Cl substituting for O in K2Pb2O3 [I213] (1 in 12) was studied in r²SCAN, where its mean dopant–neighbour distance over the 2 closest atoms equals 2.851 angstrom and its volumetric strain based on volume per atom equals 5.270 %.